Computed values

Compound	Space group	Method	Electron effective mass [m_e]
TiMgO₃	Cmcm	EV93	1.27